HfNW (Cm, #8), applied [100]–[001] shear of +2.25% by PET-MAD-S 1.6 (machine-learned potential) => elastic strain energy 2.785 meV per atom, shear stress component 3.044 GPa